Hf2NbVO8 [Cmm2], -3% strain applied along the [100] axis | PBEsol | longest distance from O to its first shell of neighbours: 2.133 Å | mean transverse strain: 0.527 %